{"formula": "a-HfO2 with a surface OH coverage of 6.7 per nm²", "case": "reaction ZrCp(NMe2)3 → Zr(C5H5)(NMe2)2* + NMe2* (ZrCp(NMe2)3 = (cyclopentadienyl)tris(dimethylamido)zirconium), 1.19 nm² surface unit cell", "xc": "r2SCAN+rVV10", "remark": "this method missed its lab check on barriers; a lower path may exist; includes a rearrangement of the surface; one patch of a glass that a learned potential made; the saddle may be that of another motion", "transition-state energy relative to the adsorbed state [eV]": 1.47}
{"formula": "α-cristobalite SiO2(101) with 4.9 single Si-OH groups per nm²", "case": "etch step (*CH2)2(*O)SiF + H(g) → (*CH2)(*O)SiF• + *CH3 (H• breaking the Si-C back bond, from the C side; CH2 in place of two of the site's O neighbours), surface unit cell of 1.63 nm²", "xc": "HSE06-D3(BJ)//r2SCAN+rVV10", "remark": "this method missed its lab check on barriers; semilocal DFT tends to lower or remove radicals' barriers", "intrinsic barrier from the adsorbed state [eV]": 1.29, "transition-state energy relative to the separated reactants [eV]": 1.26, "max_(i<j) (E_j − E_i) along the reaction path [eV]": 1.29}
{"formula": "β-Si3N4(0001) surface with 6.0 Cl atoms and 6.0 NH groups per nm²", "case": "etch step (*N)2(*NH)SiCl + HF(g) + HF(g) → (*N)2(*NH)SiF + HCl(g) + HF(g) (HF replacing Cl, with a second HF as the proton's relay), 1.50 nm² supercell", "xc": "HSE06-D3(BJ)//r2SCAN+rVV10 with a ωB97M-V cluster correction", "remark": "r2SCAN+rVV10 missed its lab check on barriers", "ΔE‡ relative to the adsorbed reactants [eV]": 1.80, "transition-state energy relative to the separated reactants [eV]": 1.28, "backward barrier from the surface-bound products [eV]": 2.26}
{"formula": "a-Al2O3 with a surface OH coverage of 7.2 per nm²", "case": "reaction C6H6N* + H* → aniline at a full inhibitor layer of aniline (bound by aniline + OH* → C6H6N* + H2O; 4.5 per nm²), 1.11 nm² surface unit cell", "xc": "optB88-vdW//r2SCAN+rVV10", "remark": "r2SCAN+rVV10 missed its lab check on layers' densities and losses; one patch of a glass that a learned potential made; the slab has a lower form", "activation energy (E_act) [eV]": 0.16, "ΔE_rxn (adsorbed products) [eV]": -0.52, "E_rxn, separated final state [eV]": 1.31, "desorption energy of the gaseous by-product [eV]": 1.83}
{"formula": "otherwise clean GaAs(111)A-2×2", "case": "reaction H* + H* → H2(g) (recombinative desorption) at two bonded surface atoms (Ga-H and As-H), surface cell area 1.66 nm²", "xc": "ωB97M-V//r2SCAN+rVV10", "remark": "r2SCAN+rVV10 missed its lab check on barriers; a higher saddle may lie on the way", "forward reaction barrier, E_a,fwd [eV]": 1.58, "backward barrier from the adsorbed products [eV]": 1.72}
{"formula": "stepped Si(001)-2x1:H surface, SB steps, no rebonding at the edge", "case": "reaction GeH4(g) + H* → GeH3* + H2(g) (exchange with a surface group; the molecule's Ge atom gives one of its own H atoms to the leaving group, and takes the surface's) at a surface Si atom at a step's edge, surface cell area 4.73 nm²", "xc": "RPBE//r2SCAN+rVV10", "remark": "not checked against measurements; the saddle covers only part of the step", "forward reaction barrier from the adsorbed state [eV]": 1.97, "transition-state energy relative to the separated reactants [eV]": 2.15, "backward barrier from the adsorbed products [eV]": 1.91, "overall barrier height, largest energy difference between any state and a later, higher one, counting desorption [eV]": 2.15}
{"formula": "bare TiN(100) surface", "case": "reaction WF6 → WF5* + F* at a full inhibitor layer of acetylacetone (enol) (bound by Hacac → C5H7O2* + ½ H2; 3.4 per nm²), 1.78 nm² surface unit cell", "xc": "rev-vdW-DF2//r2SCAN+rVV10", "remark": "not checked against measurements; its electronic state is in doubt; the adsorbed precursor is ionized, so this holds only at about one per cell", "transition-state energy relative to the adsorbed state [eV]": 2.46}
{"formula": "AlN(0001), with NH2 on three in four of the top Al atoms and NH3 on the rest", "case": "reaction NH2* + EtOH → OEt* + NH3 (EtOH = ethanol), 1.00 nm² cell", "xc": "HSE06-D3(BJ)//r2SCAN+rVV10", "remark": "r2SCAN+rVV10 missed its lab check on barriers; an unconfirmed saddle; the polar slab has an unscreened field", "transition-state energy relative to the adsorbed state [eV]": 2.79, "transition-state energy relative to the separated reactants [eV]": 2.34}
{"formula": "Si0.5Ge0.5(100)-2×1 surface with one hydrogen atom bonded to each end of every dimer", "case": "reaction Ge2H6 → GeH3* + GeH3* (opening one of the surface's Si-Ge bonds), 1.22 nm² surface unit cell", "xc": "HSE06-D3(BJ)//r2SCAN+rVV10", "remark": "r2SCAN+rVV10 missed its lab check on barriers; a lower path may exist; one random arrangement of the alloy", "transition-state energy relative to the adsorbed state [eV]": 2.53, "transition-state energy relative to the separated reactants [eV]": 1.97}
{"formula": "hydroxyl-terminated hexagonal La2O3(0001) with a surface OH density of 10.0 nm⁻²", "case": "reaction O-H* + Hf(NMe2)4 → O-Hf(NMe2)3* + HNMe2 (first ligand exchange), surface cell area 1.20 nm²", "xc": "rev-vdW-DF2//r2SCAN+rVV10", "remark": "r2SCAN+rVV10 missed its lab check on barriers", "forward reaction barrier from the adsorbed state [eV]": 0.13, "transition-state energy relative to the separated reactants [eV]": -1.32, "backward barrier from the adsorbed products [eV]": 0.38, "overall barrier height, largest energy difference between any state and a later, higher one, counting desorption [eV]": 0.47}
{"formula": "MgF2 (110)", "case": "ligand transfer F* + HCl → Cl* + HF, which hands Cl to a top Mg atom (originally bonded to 5 F), surface unit cell of 1.58 nm²", "xc": "r2SCAN+rVV10", "remark": "this method missed its lab check on barriers; no saddle was found; the ligand ends on another atom", "intrinsic barrier from the adsorbed state [eV]": 1.25}
{"formula": "Co(0001) (clean surface)", "case": "reaction CoCp2 → Co(C5H5)* + C5H5* (CoCp2 = bis(cyclopentadienyl)cobalt) at a full inhibitor layer of aniline (bound by aniline → C6H6N* + ½ H2; 2.0 per nm²), 1.47 nm² surface unit cell", "xc": "rev-vdW-DF2//r2SCAN+rVV10", "remark": "not checked against measurements; a surface atom is drawn up, over an unknown barrier; from a constrained structure, not a true saddle; its electronic state is in doubt; the true top may be higher", "transition-state energy relative to the adsorbed state [eV]": 3.17}
{"formula": "OH-terminated amorphous InGaZnO4 (6.9 OH/nm²)", "case": "reaction O-H* + O-SiMe2(NMe2)* → (O)2SiMe2* + HNMe2 (later ligand exchange; following O-H* + SiMe2(NMe2)2 → O-SiMe2(NMe2)* + HNMe2; the grafted Si is bonded to one O of the surface), surface cell area 1.16 nm²", "xc": "ωB97M-V//r2SCAN+rVV10", "remark": "r2SCAN+rVV10 missed its lab check on barriers; a higher saddle may lie on the way; may be largely strain; one patch of a glass that a learned potential made; the saddle covers only part of the step", "forward reaction barrier, E_a,fwd [eV]": 1.10}
{"formula": "a-WO3 with 4.1 OH/nm² (W native oxide model)", "case": "reaction O-H* + Ru(tmm)(CO)3 → O-Ru(CO)3(tmm·H)* (Ru(tmm)(CO)3 = tricarbonyl(trimethylenemethane)ruthenium), 1.46 nm² surface unit cell", "xc": "r2SCAN+rVV10", "remark": "this method missed its lab check on barriers; one patch of a glass that a learned potential made", "transition-state energy relative to the adsorbed state [eV]": 0.94, "transition-state energy relative to the separated reactants [eV]": 0.22}
{"formula": "clean Re(0001) slab", "case": "etch step SF6(g) → 3 F (each on 1 Re) + SF3 (near the surface, with no covalent bond to it), where the SF3 is held as a cation (SF6 breaking its S-F bond), surface unit cell of 1.05 nm²", "xc": "rev-vdW-DF2//r2SCAN+rVV10", "remark": "not checked against measurements", "intrinsic barrier from the adsorbed state [eV]": 0.06, "transition-state energy relative to the separated reactants [eV]": -0.14, "activation energy of the reverse reaction [eV]": 2.85, "max_(i<j) (E_j − E_i) along the reaction path [eV]": 0.06}
{"formula": "amorphous Si2N2O with surface coverages of 1.7 nm⁻² for NH2, 3.4 nm⁻² for OH and 3.4 nm⁻² for NH", "case": "reaction O-H* + SiH3Me → O-SiH2Me* + H2 (SiH3Me = methylsilane), 1.18 nm² surface unit cell", "xc": "optB88-vdW//r2SCAN+rVV10", "remark": "r2SCAN+rVV10 missed its lab check on barriers; its edge-sharing tetrahedra may be unusually reactive; one patch of a glass that a learned potential made; the slab has a lower form", "transition-state energy relative to the adsorbed state [eV]": 1.40, "transition-state energy relative to the separated reactants [eV]": 0.92}